Calculated properties

monoclinic Ga₂O₃, K substitutional on Ga, net charge +1, electron spin 3/2, host Ga site with 4 bonds to O averaging 1.84 Å, symmetry close to C1 | DFT-HSE06 (remark: a lower, rearranged state exists) | combined contribution of all gallium atoms to the net spin magnetisation: -0.06 electrons | combined contribution of all potassium atoms to the net spin magnetisation: 0.05 electrons | combined contribution of all oxygen atoms to the net spin magnetisation: 3.01 electrons
wurtzite GaN (P63mc), S on N's site next to a vacancy of Ga, charge -1, spin 1/2, about C1 symmetry | DD-PBE0 on HSE06 geometries | combined contribution of all gallium atoms to the net spin magnetisation: 0.00 electrons | combined contribution of all nitrogen atoms to the net spin magnetisation: 0.98 electrons | combined contribution of all sulfur atoms to the net spin magnetisation: 0.03 electrons
zinc blende GaP, Li substitutional on Ga, -1 charge state, S = 1/2, near-C3v symmetry | PBEsol on HSE06 geometries | combined contribution of all gallium atoms to the net spin magnetisation: 0.11 electrons | combined contribution of all lithium atoms to the net spin magnetisation: 0.04 electrons | combined contribution of all phosphorus atoms to the net spin magnetisation: 0.85 electrons